Calculated properties

CHF3/aminated m-HfO2(001) (3.8 μ-NH2 and 3.8 μ-OH per nm²), molecular adsorption, coverage 0.95 nm⁻² / r2SCAN+rVV10 (remark: the surface is metastable, as it has a lower form) / deformation energy of the surface 0.03 eV / distortion energy of the adsorbate, E_dist,ads 0.02 eV / E_int between the deformed adsorbate and surface -0.50 eV / nonlocal correlation contribution to the adsorption energy (dispersion) -0.20 eV / ΔZPE of adsorption 0.02 eV / highest harmonic wavenumber of the adsorbate 3101 cm-1